Calculated properties

optB88-vdW//rev-vdW-DF2 predicts that H transfer from adsorbed CH2NCH to the Ni/Si-terminated NiSi(010) surface (unit cell with b < a < c) to give CH2NC* and H* (remark: the same calculation in rev-vdW-DF2 missed its lab check) has a reaction barrier measured from the adsorbed reactant of 1.25 eV.
optB88-vdW//r2SCAN+rVV10 gives the reaction Ru(tmm)(CO)3 → Ru(tmm)(CO)2* + CO* (Ru(tmm)(CO)3 = tricarbonyl(trimethylenemethane)ruthenium) at a full inhibitor layer of 1,2,4-triazole (bound by triazole → C2H2N3* + ½ H2; 5.6 per nm²), less one molecule per cell, on clean TiN(100) surface (1.78 nm² cell) (remark: not checked against measurements; a higher saddle may lie on the way; an unconfirmed saddle; its electronic state is in doubt) an ETS relative to the separated reactants of 0.82 eV, a transition-state energy relative to the adsorbed state of 1.84 eV and an inhibitor-induced shift in transition-state energy (inhibited minus uninhibited surface, each at its best site) of 1.39 eV.
RPBE on rescaled r2SCAN geometries predicts that a carbon interstitial (C(i)) in tungsten (W) (space group Im-3m) (most stable site, C next to 6 W, C taken from CH4 with release of H2) (remark: the same calculation in r2SCAN missed its lab check on heats of solution) has a solution energy E_sol excluding zero-point energy of 3.30 eV and an energy of dissolution (r2SCAN ZPVE included) of 2.79 eV.
LAK on r2SCAN geometries gives an In atom (bonded to 5 O; 2.95 Å from the defect) at interstitial H (charge -1; as H on metal; nearest metals Ga at 1.6 Å, In at 1.9 Å, Ga at 2.7 Å, In at 2.9 Å and Ga at 3.0 Å) in amorphous ternary oxide containing indium and gallium in a mole ratio of 1 to 1 (remark: such values missed their lab check, which had only other elements; a learned potential made the glass; usually not the lowest form at this charge) a quadrupole coupling constant C_Q of ¹¹⁵In of -173 MHz.
harmonic transition-state theory on rev-vdW-DF2 gives the reaction CH2NH* → CH2* + NH* on Ru(10-15) (remark: this method missed its lab check on barriers) a log10 k_fwd (s⁻¹) at 200 °C of 1.3, a log10 k_fwd (s⁻¹) at 300 °C of 3.4, a log10 k_fwd (s⁻¹) at 400 °C of 4.9, a 300 °C reverse rate constant per site at unit coverages, log10(k/s⁻¹) of -1.3 and a log₁₀ of the surface reaction probability per collision from the gas phase at 300 °C of 0.0.
DFT-r2SCAN predicts that silicon at the Σ7 (321)[-111] symmetric tilt grain boundary in body-centered cubic molybdenum (substituting for Mo 1.8 Å from the boundary plane, one solute atom per 0.93 nm²) (remark: this method missed its lab check) has an energy change on moving the solute from a substitutional site in bulk Mo to the segregation site of -0.92 eV.
r2SCAN on r2SCAN+rVV10 geometries gives the reaction Si-O + HF → Si-F + H-O of one molecule with one Si-O bond in amorphous phase of MgSiO3 (at one 1.62 Å bond picked for a low product, with the attacked Si bonded to 4 O, and the leaving O to 1 Si and 2 Mg at angles of 91° and 170° to the bond) (remark: the same calculation in r2SCAN+rVV10 missed its lab check on reaction energies; a learned potential made the glass; other bonds change too; the search is unsure in glasses with a metal; the molecule splits at another bond first) a product-state energy with the free molecule plus empty glass as the zero of energy (negative = more stable) of -1.07 eV.
DFT-r2SCAN gives P at the Σ9 (221)[1-10] symmetric tilt grain boundary in fcc Cu (one solute atom per 0.77 nm²) (remark: not checked against measurements) an energy change on moving the solute from a substitutional site in bulk Cu to its most stable site on either fracture surface of -1.36 eV.
r2SCAN+rVV10 gives an AbbA AcB-stacked antiparallel heterobilayer of ZrS2 on GaSe (sites lettered from the bottom, anions in capitals, strained to a common lattice) (remark: not checked against measurements) a sliding energy relative to the AbbA BaC registry of 59.87 meV per unit cell, a vertical separation between the closest atomic planes of neighboring layers of 3.741 Å and an electrostatic potential of the top vacuum region relative to the bottom one of -122.5 mV.
r2SCAN ΔSCF predicts that a Zn atom (neighbours O at 1.91, 1.93, 1.98 and 1.99 Å; nearest metal In at 3.00 Å) in amorphous In-Ga-Zn oxide (In:Ga:Zn = 3:1:2) (defect-free, quenched sample 2) (remark: not checked against measurements; a learned potential made the glass) has a Zn 2p core-level shift (CLS) from the mean Zn binding energy in the pristine film of -0.09 eV.
ωB97X-D3(BJ) predicts that gaseous SF2 (name: sulfur difluoride) has a Hirshfeld atomic charge of S of 0.21 e and a q_Hirshfeld per F atom of -0.11 e.
ωB97M-V/SMD//B3LYP-D4 gives the aqueous cleavage of the Si-O bond of Si(OH)2-O in the ring Si(OH)2O(Si(OH)2O) (a cluster model of strained SiO2) by OH⁻ (3 further explicit waters, etchant at 1 mol/L, associative path) (remark: this method missed its lab check) an activation free energy at 25 °C (largest rise from the reactants or any earlier minimum) of 44.2 kJ/mol and a common logarithm of the transition-state theory (TST) rate per bond per second in 1 molar etchant at 25 °C of 5.0.